Task: estimate the GGA-PBEsol result for Zr₄CN₃ in #47.
Answer: density 7.230 g/cm³, mean distance to the nearest neighbour 2.282 Å, lattice constant a 3.242 Å, lattice constant b 4.577 Å, lattice constant c 6.484 Å and mean distance from the Zr site to its 6 nearest neighbours 2.291 Å

Task: estimate the GGA-PBEsol result for ordered Hf₁.₅Zr₁.₅N₂ in #8 (-1% uniaxial strain along [001]).
Answer: longest distance from Zr to its first shell of neighbours 2.300 Å and mean transverse strain 0.272 %

Task: estimate the PBE0@PBE result for Ba3PbF8 in Pm-3m.
Answer: theoretical smallest direct gap 7.989 eV

Q: What does PBE+D3(BJ) give for W₂MoSnS₈ in #187?
A: The density of states within about 0.4 eV of the Fermi level is 0.081 states/eV per atom.